Task: estimate the HSE06 hybrid DFT result for Al substituting for Ge (site 2 of 4) in Sn3Ge4S3Se4 [Cm] (1 in 12) (remark: doubtful: it includes the strain energy of another functional's geometry).
Answer: ΔE_sub -0.60 eV

Task: estimate the r2SCAN+rVV10 result for a silicon-on-indium substitution (Si_In) in h-yttrium indate (1 of 6 replaced).
Answer: ΔE_sub -1.48 eV

Q: What does rev-vdW-DF2 give for a gold-on-silver substitution (Au_Ag) in SrAgO₂ [P4/mmm] (1 of 8 replaced)?
A: The ΔE_sub is -0.05 eV.

Task: estimate the BEEF-vdW result for W substituting for Ti (14-fold site) in Ti2Pt2Cu2InAl [P-4m2] (1 in 8) (remark: doubtful).
Answer: ΔE_sub 2.45 eV